Calculated properties

Within a mean-field microkinetic model on optB88-vdW//rev-vdW-DF2 (worse than guessing on published processes), thermal ALD of iridium films on Ir(211) from Ir(CH2CHCH2)(CO)3, with O2 as the second reactant (doses: 10 Pa for 2 s then 100 Pa for 10 s, with 5 s purges) (remark: this model missed its lab check; every site acts as a step edge in the model; the precursor already loosens a ligand as it lands; the model has no sink for the precursor's carbon, so any that stays limits growth; crowding rests on a rough rule; unlimited, CVD-like growth from an endless supply of gas, with solid C favoured) is found to have a net Ir GPC at 300 °C of 91 atoms/nm².
Within HSE06+rVV10 on r2SCAN+rVV10 geometries, Zr single atom on free-standing 1H-phase MoS2 monolayer with one Re dopant occupying one Mo site (remark: the same calculation in r2SCAN+rVV10 missed its lab check; a lower state that displaces an atom of the sheet isn't counted) is found to have an Eb at the lowest-energy site, relative to the free atom (positive = bound) of 3.90 eV and a relative energy of the deepest site (zero: adatom on pristine sheet) of -0.77 eV.
Within transition-state theory on r2SCAN+rVV10, the reaction Al(CH3)3(g) + NH2* → NH(Al(CH3)2)* + CH4(g) (exchange with a surface group; the two bonds swap partners) at a surface In atom on otherwise unpassivated InN(10-10) surface (H on an adjacent N, 1.61 nm² surface cell) (remark: not checked against measurements; the surface rearranged as it relaxed) is found to have a log10(k/s⁻¹) from the adsorbed state at 400 °C of 2.4, a log10(k/s⁻¹) from the adsorbed state at 550 °C of 4.4 and a log10(k/s⁻¹) from the adsorbed state at 700 °C of 5.8.
H_i in a-In-Si-O (In:Si = 5:1) (model 2 (155 atoms/cell)) was studied in HISS + transition-state theory with r2SCAN prefactors (remark: a learned potential made the glass; the activation energy is too high, to judge by measurements on In-Ga-Zn oxides), where its effective activation energy of defect diffusion, charge state +1, 100 to 400 °C equals 1.47 eV and its log10 of the pre-exponential factor of the diffusion coefficient in cm²/s, q = +1, from 100 to 400 °C equals -1.0.
Within r2SCAN+rVV10, the reaction Hf-O + NH3 → Hf-NH2 + H-O of one molecule with one Hf-O bond in amorphous La2Hf2O7 (at one 2.03 Å bond picked for a low transition state, with the attacked Hf bonded to 6 O, and the leaving O to 1 Hf and 3 La at angles of 87°, 95° and 96° to the bond) (remark: a learned potential made the glass; the attacked bond doesn't fully break; a higher saddle may lie on the way) is found to have a calculated zone-centre energy gap of the cell at the reaction's saddle point of 4.21 eV.
Within rev-vdW-DF2 with HSE06 band edges, Cr on Dy's site in Dy2O3 in Ia-3 (on the 8a site with 6 O neighbours at a mean 2.28 Å, with the pure elements as reservoirs) (remark: the guest's 4f shell is frozen; not checked against measurements) is found to have a formation energy with the Fermi level at midgap of 4.82 eV and an equilibrium charge state for a mid-gap Fermi level of 0.00 e.
an atom of manganese replacing scandium at the coincidence interface joining the (111) face of Al3Sc to the (0001) face of titanium (area per solute 0.87 nm², surface cell ratio 1:4, relative rotation 0°, residual Ti strain -1.6% / -1.6%) was studied in RPBE (remark: not checked against measurements; an idealized interface, with no sites tried inside the Ti), where its solute segregation energy to the energetically preferred site from a substitutional site in bulk Al3Sc (negative if bound) equals -0.80 eV.
An O atom (bonded to 3 Ga at 1.90 to 1.98 Å) in amorphous ternary oxide containing gallium and zinc in a mole ratio of 5 to 1 (pristine, quenched model 6) was studied in r2SCAN with semicore states (remark: such values missed their lab check; a learned potential made the glass), where its ¹⁷O NMR quadrupolar coupling parameter C_Q equals 3.38 MHz.
An O atom (bonded to 2 In, 1 Ga and 1 Zn; 3.01 Å from the defect) at an O vacancy (charge 0; the missing O was bonded to 2 In and 1 Zn; nearest metals In at 2.0 Å, Zn at 2.3 Å, In at 2.6 Å, Zn at 2.6 Å and In at 3.0 Å) in a-InGaZnO (In:Ga:Zn = 2:1:3) was studied in r2SCAN meta-GGA (remark: not checked against measurements; a learned potential made the glass; it may ionize in a larger cell; with the core hole its sign may differ), where its O 1s XPS binding energy shift (initial-state approximation) referenced to the mean of all O sites in the defect-free film equals 0.63 eV and its O 1s binding energy shift in the initial-state approximation, relative to the same atom without the defect equals 0.20 eV.
An added Sb atom (bonded to 3 N at 2.06 to 2.18 Å; 6.6 Å into the amorphous Si3N4 from the interface) at a Si dangling bond (backed by three N) with Sb in place of the Si (charge 0; 6.6 Å into the amorphous Si3N4 from the interface) in a stack of SiO2/Si3N4 interface was studied in HSE06 hybrid DFT (remark: one small model of the interface), where its ground-state Sb partial charge from intrinsic atomic orbitals equals 1.24 e.
Within harmonic transition-state theory on RPBE//rev-vdW-DF2, the loss of chlorine from Al(N(CH3)2)2Cl* to form Al(N(CH3)2)2* and Cl* on aluminum-terminated Ni2Al3(10-11) is found to have a log10(k1/s⁻¹), forward step, T = 200 °C of 6.9, a log10(k1/s⁻¹), forward step, T = 300 °C of 8.2, a log10(k1/s⁻¹), forward step, T = 400 °C of 9.2, a log10 kb (s⁻¹ per site, unit coverages) at 300 °C of 10.4 and a log10 of the probability of reaction per surface impingement from the gas at 300 °C of 0.0.
a slab model of the orthorhombic Pca21 ZrO2 (010) surface (free-standing, 6 cation layers) (polar axis c, 2×1 cell, bare, doped with 2 N for O and 1 O vacancy per 54 Å² cell, dopants in the second cation layer) was studied in r2SCAN+rVV10 (remark: not checked against measurements; the doped film is only metastable), where its N dopant formation energy with NH3 as the source and H2O as the sink equals 2.597 eV per N and its vacuum-level offset of the doped film minus that of the undoped film (dopant-side face relative to the opposite face) equals -0.27 eV.
fluorine diffusion along the Σ=5 (001) twist boundary of face-centred cubic Rh was studied in RPBE (remark: the same calculation in r2SCAN missed its lab check), where its F_Rh–V_Rh pair migration barrier along [310] equals 1.05 eV, its F_Rh–V_Rh pair migration barrier along [-130] equals 1.11 eV, its Em of interstitial F along [310] equals 0.85 eV and its Em of interstitial F along [-130] equals 0.85 eV.
Within ωB97M-V//r2SCAN+rVV10, the reaction In(CH3)3(g) → In(CH3)2* + CH3* (dissociative adsorption; In(CH3)2 goes to the Sb atom and CH3 to the Al atom) at two bonded surface atoms (bare Al and bare Sb) on AlSb(110) surface without adsorbates (1.61 nm² surface cell) (remark: not checked against measurements) is found to have an energy of reaction, from isolated reactants to product of -2.11 eV.
a Si dangling bond (backed by three C) with added O near the interface of nitrided SiO2 on the polar faces of 4H-SiC (0.7 Å into the 4H-SiC from interface 1, the Si face, (0001), of 4H-SiC against nitrided SiO2) was studied in HSE06 hybrid DFT (remark: one site in one model; one charge is only metastable; a lower structure may be missing; the passivant also bonds to other atoms; this method missed its lab check), where its 0/-1 CTL referenced to the 4H-SiC VBM equals -0.30 eV.
The etch step (*Ge)GeH2F + H(g) → *Ge• + GeH3F(g) (H• breaking the last Ge-Ge back bond) on Ge(111), with one H on each top Ge atom (1.25 nm² cell) was studied in transition-state theory on HSE06-D3(BJ)//r2SCAN+rVV10 with a CCSD(T) cluster correction (remark: this method missed its lab check on barriers; semilocal DFT tends to lower or remove radicals' barriers), where its log10 of the rate of passing over the activation barrier in s⁻¹ per available site, gas reactant at 1 Torr, 25 °C equals -0.2, its log10 of the rate of passing over the activation barrier in s⁻¹ per available site, gas reactant at 1 Torr, 250 °C equals 2.1 and its log10 of the rate of passing over the activation barrier in s⁻¹ per available site, gas reactant at 1 Torr, 600 °C equals 3.4.
W at the Hf position neighboring H in an interstitial position (W(Hf)–H(i)) in ordered Hf0.5Zr0.5O2 in Pc (net spin moment: 2 μB for charge +1, 1 μB for charge 0, metastable defect configuration for charge 0) was studied in HSE06 hybrid DFT, where its generalised configuration coordinate offset ΔQ between the +1 and 0 charge states equals 2.95 amu^½ Å and its maximum atomic displacement between charge states +1 and 0 equals 0.20 angstrom.
Within HSE06//r2SCAN+rVV10, the reaction H(g) → H(surface) on GaN(10-10) + 6.1 H/nm² (adsorbed on the bare surface) (0.99 nm² surface cell) (remark: not checked against measurements) is found to have an avg. reaction energy, zero to current coverage of -3.23 eV.
Bi on a lattice site neighboring S on a lattice site (Bi(Si)–S(Si)) in diamond cubic Si (charge 0, spin 1/2, about Cs symmetry, nucleus: S with 3 Si at 2.30 to 2.33 Å, part of the defect, 2.33 Å from the atom with the most spin) was studied in HSE06 hybrid DFT (remark: probably depends on the cell's size), where its ³³S quadrupolar coupling constant CQ equals 27.2 MHz, its η equals 0.01, its Voronoi atomic spin population ρ equals 0.035 electrons, its s-orbital spin population in the atom's PAW sphere equals 0.027 electrons, its p-orbital spin population in the atom's PAW sphere equals -0.002 electrons and its Nd↑ − Nd↓ in the atom's PAW sphere equals 0.003 electrons.
Within r2SCAN meta-GGA, an O atom (bonded to 3 In; to 4 In without the defect; 3.31 Å from the defect) at interstitial H (charge -1; as a hydroxyl; nearest metals Zn at 2.4 Å, In at 2.6 Å, In at 2.9 Å, In at 3.0 Å and In at 3.0 Å) in amorphous ternary oxide containing indium and zinc in a mole ratio of 5 to 1 (remark: such values missed their lab check; a learned potential made the glass; the structure isn't a minimum in HSE06; it may ionize in a larger cell; metals trap two of the electrons, and in HSE06 such forms are almost never as stable as charge +1; includes a lasting rearrangement of the glass) is found to have a ¹⁷O NMR quadrupolar coupling parameter C_Q of 3.84 MHz and a quadrupole asymmetry parameter η of 0.33.
An O atom (neighbours Ga at 1.90 Å (which has 5 O), Zn at 1.95 Å (4 O), In at 2.13 Å (5 O), Zn at 2.48 Å (4 O); 2.6 Å from the defect) at an O vacancy holding two H (charge 0; as two H on metals; the missing O was bonded to 3 In and 1 Zn; nearest metals Zn at 2.3 Å, In at 2.3 Å, In at 2.4 Å, In at 2.5 Å and In at 3.0 Å) in a-InGaZnO (In:Ga:Zn = 1:3:6) was studied in HSE06 on r2SCAN geometries (remark: such values missed their lab check; a learned potential made the glass), where its ¹⁷O NMR quadrupolar coupling parameter C_Q equals 3.16 MHz and its quadrupole asymmetry parameter η equals 0.30.
W at the Ga position (W(Ga)) in monoclinic Ga2O3 (charge +1, spin 1, on the Ga site with 6 O at a mean 2.00 Å, about C1 symmetry, nucleus: Ga with 6 O at 1.91 to 2.14 Å, 3.16 Å from the atom with the most spin) was studied in PBEsol on HSE06 geometries (remark: the isotropic part lacks core polarization), where its ⁶⁹Ga isotropic hyperfine coupling equals 142 MHz and its Ga-69 dipolar hyperfine constant A_dip (A∥ = A_iso + 2A_dip) equals 1.46 MHz.
the reaction SiH4* → SiH3* + H* on Si-terminated IrSi(011) (axes b < a < c) precovered with 4.4 PF3 per nm² (surface cell area 1.57 nm²) was studied in harmonic transition-state theory on RPBE//rev-vdW-DF2 (remark: an adsorbed state may be short-lived; the saddle is mainly another motion than the bond's breaking), where its log10 kb (s⁻¹ per site, unit coverages) at 300 °C equals 8.7.
Within r2SCAN-D4/SMD//B3LYP-D4, the aqueous oxidation of the Ge-Si bond of GeHF2-SiH3 (a cluster model of SiGe) by HO2⁻ (3 further explicit waters, etchant at 1 mol/L, multistep oxidation) (remark: this method missed its lab check; the change with temperature is unreliable; counts from a minimum that may not be reached; ωB97M-V's barriers for Ge and SiGe are far above those from measured etch rates) is found to have a log10(k_Eyring/s⁻¹) per bond at 80 °C with 1 mol/L etchant of 4.2.